First-principles data

HCOO on Ir(111) with 2.5 Me-amd nm⁻² preadsorbed, 1.61 nm² cell, Me-amd: N,N'-dimethylacetamidinate | rev-vdW-DF2 (remark: this method missed its lab check on clean surfaces; the clean surface's cell may differ in width) | change in adsorption energy from the clean surface (positive if weaker): 0.01 eV
AlN(0001), with three F for every four top Al atoms, surface Al atom (bonded to 3 N, and to C of the adsorbate; 1.6 Å below the adsorbate-free surface's top heavy atom) beside reacted GaMe3 (split into C2H6Ga (on Al and F) and CH3 (on Al)), coverage 1.00 per nm² | r2SCAN on r2SCAN+rVV10 geometries (remark: the slab has an unscreened polarization field; other products may be lower) | Bader charge of Al (ground state): 2.35 e | Bader charge of Al (with the core hole, counting its charge): 2.54 e
H interstitial in amorphous In-Ga-Zn-O (In:Ga:Zn = 4:1:1), mean over samples | HSE06 + transition-state theory with r2SCAN prefactors (remark: a learned potential made the glass; the activation energy is too high, to judge by measurements) | log10 of the defect's diffusivity in cm²/s (at 100 °C, Fermi level at the conduction band minimum, with trapping at charge -1): -18.8 | log10 of the defect's diffusivity in cm²/s (at 200 °C, Fermi level at the conduction band minimum, with trapping at charge -1): -15.1 | log10 of the defect's diffusivity in cm²/s (at 300 °C, Fermi level at the conduction band minimum, with trapping at charge -1): -12.7
hydroxylated hexagonal La2O3(0001), with 10.0 OH per nm², O atom (in C4H10AlO; bonded to C and Al, and to La of the surface; accepting 2 H bonds from O) of the adsorbed product of the step O-H* + AlMe2(OiPr) → O-AlMe(OiPr)* + CH4, coverage 0.83 per nm² | HSE06 ΔSCF on r2SCAN+rVV10 geometries (remark: its lab check passed, but had no case like this; one of several forms of this termination; the surface is metastable, as it has a lower form; the substrate's O line converged slowly; the product may have lower forms; a little less sure, as it converged slowly) | core-level O 1s binding-energy shift (relative to the substrate's own line): 2.99 eV
clean Re(0001), ordered monolayer of the amine C10H6F17N (R-NH2 → RNH2*, R = 1H,1H,2H,2H-perfluorodecyl) | rev-vdW-DF2 (remark: this kind of calculation missed its lab check) | packing density with the lowest energy per molecule (out of 2.54, 3.05 and 3.81): 2.54 molecules/nm²
HfO2 in the tetragonal P42/nmc structure with Gd replacing 12.5% of the cations, charge-balanced by vacancies on 3.12% of the O sites, clamped to the polar phase's (001) plane at -2% biaxial strain, in its own lowest orientation, one quasi-random Hf28Gd4O62 cell | HSE06 on r2SCAN+rVV10 geometries (remark: not checked against measurements; the tetragonal cell is distorted, and is tetragonal only on average; 4f levels left out) | highest filled level relative to the polar Pca21 film's (aligned at the anions): 0.03 eV | lowest empty level relative to the polar Pca21 film's (aligned at the anions): 0.52 eV
amorphous In-Zn-O with In:Zn = 1:3, O atom (bonded to 1 In and 3 Zn at 1.88 to 2.14 Å), defect-free, quenched sample 5 | r²SCAN (remark: such values missed their lab check; a learned potential made the glass) | quadrupole coupling C_Q of ¹⁷O: -2.71 MHz | field-gradient asymmetry η: 0.89
hexafluorobutadiene adsorbed on hydroxylated monoclinic HfO2(001), with 7.6 bridging OH per nm², coverage 0.95 per nm², intact | r2SCAN+rVV10 (remark: at best metastable, as a reacted form is lower in r2SCAN+rVV10) | shortest bond from adsorbate C to surface Hf: 2.43 Å | shortest bond from adsorbate C to surface O: 1.36 Å | shortest hydrogen bond (O-H···F, from the surface's H to the acceptor): 1.93 Å | largest change in C-C bond length on adsorption: 0.189 Å | largest change in C-F bond length on adsorption: 0.078 Å
InAl3P4 [P-43m], Mo on Al's site, an ordered alloy | r2SCAN with HSE06 band edges (remark: a further charge may be stable; a charge may not be stable) | highest stable charge: 2 e
perovskite CaTiO3 with 4 Ca replaced by Sr and 4 Ti by Zr in a supercell of 8 formula units, one quasi-random cell, stress-free, space group P1, pseudocubic axes a ≤ b ≤ c | PBEsol on r2SCAN+rVV10 geometries (remark: not checked against measurements) | mean Born effective charge of Ca along a: 2.55 e | mean Born effective charge of Ca along b: 2.55 e | mean Born effective charge of Ca along c: 2.44 e | mean Born effective charge of Sr along a: 2.46 e | mean Born effective charge of Sr along b: 2.49 e | mean Born effective charge of Sr along c: 2.64 e
bare β-Si3N4(0001), C atom (in C5H5; bonded to H and 2 C, and to Si of the surface) of reacted MgCp2 (split into C5H5Mg (on N and Si) and C5H5 (on Si)), coverage 0.67 per nm² | r2SCAN on r2SCAN+rVV10 geometries (remark: the surface is metastable, as it has a lower form; other products may be lower) | Bader charge of C (ground state): -0.72 e | Bader charge of C (with the core hole, counting its charge): -1.42 e | adsorbate's gain of Bader electrons with the core hole (which overstates the charge transfer): 0.26
SrZrO3 perovskite (1 W_Zr + 1 Sr vacancy per 8 f.u.), lowest arrangement found, stress-free, space group P1, pseudocubic axes a ≤ b ≤ c | r2SCAN+rVV10 (remark: not checked against measurements; includes local shifts around the defects) | mean polar displacement of Zr along a: 0.016 Å | mean polar displacement of Zr along b: 0.013 Å | mean polar displacement of Zr along c: 0.039 Å
the aqueous cleavage of the Si-H bond of Si(SiH3)F2-H (a cluster model of silicon) by water (helped by NH3), 3 further explicit waters, etchant at 1 mol/L, associative path | LC-ωPBE-D3(BJ)/SMD//B3LYP-D4 (remark: this method missed its lab check) | Gibbs energy of the reactant complex relative to the separated reactants (25 °C): 25.6 kJ/mol | Gibbs energy of the first transition state relative to the separated reactants (Si-O forms and 2 H transfers, 25 °C): 21.8 kJ/mol | Gibbs energy of the intermediate relative to the separated reactants (adduct, 25 °C): -24.5 kJ/mol | Gibbs energy of the second transition state relative to the separated reactants (Si-H breaks and H transfer, 25 °C): 40.7 kJ/mol | Gibbs energy of the product complex relative to the separated reactants (25 °C): -96.9 kJ/mol
V_O–H complex near the a-Al2O3/a-SiO2 interface, 2.1 Å into the amorphous Al2O3 from interface 1 | r²SCAN (remark: one site in one model; a metastable level in HSE06; the passivant doesn't stay bonded at the defect; an unsure charge correction; its depth differs with its charge; the same calculation in HSE06 missed its lab check) | transition level above valence band of amorphous Al2O3 (+3/+2): 2.66 eV
copper (Cu) [Fm-3m, no. 225], Br trapped at a vacancy, Br next to 12 Cu, including the vacancy's formation, Br taken from Br2 gas | r²SCAN (remark: not checked against measurements) | solution energy (without zero-point energy): 2.20 eV | solution energy (with zero-point energy): 2.21 eV
amorphous 10:1:1 indium-gallium-zinc oxide, O atom (neighbours In at 2.08 Å (which has 5 O), In at 2.19 Å (5 O), In at 2.22 Å (4 O), In at 2.43 Å (5 O); 3.19 Å from the defect) at an O vacancy (charge +1; the missing O was bonded to 2 In and 1 Ga; nearest metals In at 1.8 Å, In at 2.2 Å, Ga at 2.8 Å, In at 3.2 Å and In at 3.5 Å) | HSE06 on r2SCAN geometries (remark: not checked against measurements; a learned potential made the glass; it may ionize in a larger cell; this form is never the stable one in HSE06) | isotropic ¹⁷O hyperfine coupling: -61.0 MHz | principal ¹⁷O hyperfine value (smallest in size): -45.4 MHz | principal ¹⁷O hyperfine value (middle in size): -45.8 MHz | principal ¹⁷O hyperfine value (largest in size): -91.9 MHz
4H-silicon carbide, vanadium incorporated on the Si sublattice complexed with a C vacancy defect, on the hexagonal site of C and the quasi-cubic site of Si, net spin 1 μB at charge +2 and 2 μB at charge +1, in a metastable form at charge +1 | HISS (remark: from an extrapolated curve; such barriers missed their lab check, and real ones can be far lower) | classical capture barrier from the configuration-coordinate curves (hole capture at charge +1): 0.00 eV
Al(CH3)2* on Al/Rh-terminated RhAl(110) precovered with 3.0 CH2CHCH2/nm², 1.01 nm² cell | rev-vdW-DF2 (remark: this method missed its lab check on clean surfaces) | formation energy (against Al(s), CH4(g) and H2(g)): -0.23 eV | change in adsorption energy from the clean surface (positive if weaker): -0.11 eV
aqueous cleavage of the Si-O bond of the silicon oxynitride cluster model Si(NH2)2(OH)-OSiH3 by OH⁻ with N(CH3)4⁺, 3 further explicit waters, etchant at 1 mol/L, its parts already together, associative path | r2SCAN-D4/SMD//B3LYP-D4 (remark: this method missed its lab check) | Gibbs energy of the reactant complex relative to the separated reactants (25 °C): -7.2 kJ/mol | Gibbs energy of the first transition state relative to the separated reactants (Si-O forms, 25 °C): 43.5 kJ/mol | Gibbs energy of the intermediate relative to the separated reactants (adduct, 25 °C): 9.1 kJ/mol | Gibbs energy of the second transition state relative to the separated reactants (Si-O breaks, 25 °C): 33.9 kJ/mol | Gibbs energy of the product complex relative to the separated reactants (25 °C): -14.3 kJ/mol
short-circuited ZrB2(0001)/HfO2(001)/ZrB2(0001) capacitor with a polar Pca2_1 film and B-terminated electrodes, 8 cation planes thick, AlB2-type ZrB2 strained to fit the film, abrupt single-domain model, polarization counted from cubic fluorite | PBEsol with a finer k-mesh on r2SCAN+rVV10 geometries (remark: the same calculation in r2SCAN+rVV10 missed its lab check; includes any change in the interface's bonding) | change in the electron barrier on polarization switching (pointing away from the electrode minus toward it): -1.08 eV
amorphous 2:3:1 indium-gallium-zinc oxide, In atom (bonded to 6 O; 3.88 Å from the defect) at an O vacancy (charge +2; the missing O was bonded to 2 In, 1 Ga and 1 Zn; nearest metals In at 2.3 Å, Zn at 2.3 Å, In at 2.9 Å, Ga at 2.9 Å and Ga at 3.4 Å) | HSE06 on r2SCAN geometries (remark: such values missed their lab check, which had only other elements; a learned potential made the glass) | quadrupole coupling C_Q of ¹¹⁵In: -156 MHz
ruthenium monosilicide (RuSi) [Pm-3m, no. 221], under a constant hydrostatic tension of 2 GPa, in tension along [111], other stresses relaxed, stress and strain counted from the hydrostatic state | r²SCAN (remark: past the first instability in r2SCAN) | transverse strain (along [1-10], at 22.5% tensile strain): -5.6 % | transverse strain (along [1-10], at 25% tensile strain): -6.2 % | transverse strain (along [1-10], at 27.5% tensile strain): -6.7 % | transverse strain (along [1-10], at 30% tensile strain): -7.2 % | transverse strain (along [1-10], at 32.5% tensile strain): -7.7 %
gaseous W(CO)4(CNMe), name: tetracarbonyl(methyl isocyanide)tungsten | G0W0@ωB97X-D3(BJ)//ωB97X-D3(BJ) (remark: not checked against measurements) | binding energy of occupied level 1 (counted from the highest, with levels of like energy grouped): 7.3 eV | binding energy of occupied level 2 (counted from the highest, with levels of like energy grouped): 7.5 eV | binding energy of occupied level 3 (counted from the highest, with levels of like energy grouped): 13.1 eV | binding energy of occupied level 4 (counted from the highest, with levels of like energy grouped): 13.1 eV | binding energy of occupied level 5 (counted from the highest, with levels of like energy grouped): 13.5 eV | binding energy of occupied level 6 (counted from the highest, with levels of like energy grouped): 14.1 eV
gaseous SbCl2(NiPr2), name: dichloro(diisopropylamido)antimony | ωB97M-V//ωB97X-D3(BJ) (remark: not checked against measurements) | vertical ionization energy: 8.28 eV | adiabatic electron affinity: 1.40 eV | anion vertical detachment energy: 3.21 eV